First-principles data

Crystal  Case  Method  Mo–N distance (bond broken in the reaction) [Å]  MBO(Mo–N) for the bond broken during the reaction  Si–O distance (bond broken in the reaction) [Å]  MBO(Si–O) for the bond broken during the reaction  Molybdenum–oxygen distance for the bond that the reaction forms [Å]  Mayer bond order (MBO) of the Mo–O bond created during the reaction
intermediate of the gas-phase reaction Mo(N(CH3)2)4 + cyclo[OSiH2OSiH2] → Mo(OSiH2OSiH2N(CH3)2)(N(CH3)2)3  singlet, with both the old and the new bonds; second reactant: a molecular model of a siloxane ring of two Si; surface modeled: silica  ωB97X-V  2.13  0.57  1.76  0.79  2.34  0.22